Simulation summary

- Mg$_2$Cd$_3$S$_4$Se (Imm2): GGA-PBEsol hole mass (harmonic mean over directions) 0.457 m_e
- Al$_4$ScN$_5$ (Immm), (001) biaxial strain, ε = -3.6%: GGA-PBEsol hole mass (harmonic mean over directions) 0.555 m_e, median energy of the optical transitions 8.450 eV, mean in-plane stress, positive in tension -24.54 GPa
- C$_8$H$_{10}$Se$_4$ (P2$_1$): r²SCAN-L hole mass (harmonic mean over directions) 1.881 m_e
- orthorhombic Rb2TaNbO6 (No. 44), shear strain of +2.25% between the [010] and [100] directions: r²SCAN (remark: doubtful) hole mass (harmonic mean over directions) 1.655 m_e
- C$_{16}$H$_4$F$_6$P$_2$O$_2$ (P$\bar{1}$): HSE06+D3 (remark: doubtful: two programs disagree under rVV10) hole mass (harmonic mean over directions) 2.536 m_e
- Sr2OTe (P4/nmm), at 8 GPa: GGA-PBEsol hole mass (harmonic mean over directions) 0.567 m_e, median energy of the optical transitions 5.691 eV
- GeS$_2$ (Ibam): GGA-PBEsol hole mass (harmonic mean over directions) 2.052 m_e
- HfK$_2$Cs$_2$Se$_4$ (C222): GGA-PBEsol (remark: doubtful) hole mass (harmonic mean over directions) 4.903 m_e